{"formula": "Cu4Al", "sg": "P21/m", "case": "(010) surface, 8.3 Å film", "xc": "MACE-MPA-0 (machine-learned potential)", "surface energy per unit area [J m-2]": 1.29}
{"formula": "Sc5Ru4Au(101)", "sg": "P4/mmm", "case": "9.4 Å thin film", "xc": "r2SCAN meta-GGA", "surface energy per unit area [J m-2]": 2.23}
{"formula": "CsKCd2P2(11-20)", "sg": "P-3m1", "case": "8.8 Å thin film", "xc": "DFT-LDA", "remark": "doubtful: it includes the strain energy of another functional's geometry", "surface energy per unit area [J m-2]": 0.52}
{"formula": "EuCdPb(11-20)", "sg": "P63mc", "case": "5.0 Å thin film", "xc": "r2SCAN meta-GGA", "remark": "doubtful: it includes the strain energy of another functional's geometry", "surface energy per unit area [J m-2]": 0.78}
{"formula": "Y2ZnGa3(11-20)", "sg": "P3m1", "case": "8.7 Å thin film", "xc": "PET-MAD-S 1.6 (machine-learned potential)", "surface energy per unit area [J m-2]": 1.37}
{"formula": "Ta", "sg": "P63/mmc", "case": "(0001) surface, 5.0 Å film", "lab value": "Ta (bcc, Im-3m): mean surface energy = 2.9 J/m² (value for 0 K)", "xc": "r2SCAN meta-GGA", "surface energy per unit area [J m-2]": 3.60}
{"formula": "dizirconium silicide(10-10)", "sg": "P-62m", "case": "12.7 Å thin film", "xc": "HSEsol", "remark": "doubtful: it includes the strain energy of another functional's geometry", "surface energy per unit area [J m-2]": 2.25}
{"formula": "Ir8Pd(110)", "sg": "I4/mmm", "case": "11.5 Å thin film", "xc": "MS1", "remark": "doubtful: it includes the strain energy of another functional's geometry", "surface energy per unit area [J m-2]": 3.46}
{"formula": "Sc4N2Se3(010)", "sg": "C2/m", "case": "3.7 Å thin film", "xc": "r2SCAN meta-GGA", "surface energy per unit area [J m-2]": 0.79}
{"formula": "Mg2La3Ag", "sg": "P4/mmm", "case": "(110) surface, 11.0 Å film", "xc": "r2SCAN meta-GGA", "surface energy per unit area [J m-2]": 0.85}
{"formula": "Ti3ZnAl2(101)", "sg": "P4/mmm", "case": "10.8 Å thin film", "xc": "r2SCAN meta-GGA", "surface energy per unit area [J m-2]": 2.12}
{"formula": "HfPtPdCu(100)", "sg": "I-4m2", "case": "4.0 Å thin film", "xc": "r2SCAN+SOC", "surface energy per unit area [J m-2]": 2.10}